Simulation summary

* AlH(CH3)(OH) + H2O → AlH(OH)2 + CH4 (gas-phase protonolysis): transition-state theory with Eckart tunneling on ωB97M-V//ωB97X-D3(BJ) (remark: this method missed its lab check on rates; overstated, as the saddle lies below the reactants) log10 of the reaction probability per collision (100 °C, high-pressure limit) -3.9, log10 of the reaction probability per collision (200 °C, high-pressure limit) -4.0, log10 of the reaction probability per collision (300 °C, high-pressure limit) -4.0, log10 of the reaction probability per collision (400 °C, high-pressure limit) -4.0